| Compound | Symmetry | Method | E_form [eV per atom] |
|---|---|---|---|
| orthorhombic Bi1 In2 S6 Sb1 | #31 | MACE-MPA-0 (machine-learned potential) | -0.4 |
| hexagonal Br1 Fr6 I1 S2 | #187 | HSE | -1.2 |